Formula	Case	Method	Height gained by the hydrogen atom after 1.88 fs [Å]	Height gained by the hydrogen atom after 4.05 fs [Å]	Height gained by the hydrogen atom after 6.83 fs [Å]	Height gained by the hydrogen atom after 10.54 fs [Å]	Height gained by the hydrogen atom after 16 fs [Å]
H-covered Si(111) (one H on each first-layer Si) after incorporating 1.7 HF units per nm² of surface	recoil ejection of H from the surface, outermost H coordinated to 1 Si of the surface, one run after a 4.474 eV kick straight out along the normal, lateral cell area 1.15 nm², 0 K	r2SCAN molecular dynamics	0.54	1.06	1.56	2.02	2.52